Simulation summary

formula; space group; system; theory; nearest-neighbor distance averaged over all atoms [Å]; slab thickness d between the centres of the outermost atoms [Å]; min. internuclear distance [Å]
AuGa2SnSr; Imm2, No. 44; (100) surface, 6.5 Å slab; r2SCAN; 2.804; 4.779; 2.568
Ga3Y4Zn; Imm2, No. 44; (100) surface, 4.0 Å slab; r2SCAN; 2.699; 3.207; 2.482
C3O2Ti6; C2/m, No. 12; (110) surface, 8.7 Å slab; r2SCAN; 2.028; 7.652; 1.944
CoZnSn; Ama2; (010) surface, 8.1 Å film; r2SCAN; 2.458; 7.068; 2.375
ordered Mg0.5Cd0.5Te; Cm, No. 8; (010) surface, 6.9 Å slab; HSE06; 2.762; 4.976; 2.727
La2NTe; P4/nmm, No. 129; (001) surface, 9.3 Å slab; r2SCAN; 2.557; 6.121; 2.164
LaRuFeP2; I-4m2; (100) surface, 7.8 Å film; r2SCAN; 2.368; 6.072; 2.174
OPrSbZn; P4/nmm, No. 129; (100) surface, 8.2 Å slab; PBEsol; 2.414; 6.689; 2.178